formula, space group, functional, energy of mixing from Pd3In and Pd3Pb in the Pm-3m structure [meV/atom]
Pd12In3Pb, "Im-3m, No. 229", DFT (LDA), 3.341